First-principles data

r2SCAN gives hexagonal Al9Ni2Ca (P6/mmm) a Ni–Al nearest-neighbor distance of 2.26 angstrom and a Ca–Al nearest-neighbor distance of 3.46 angstrom.